Within r2SCAN+rVV10, UI4Br (No. 2) is found to have a total magnetic moment per atom of 0.0 Bohr magnetons per atom.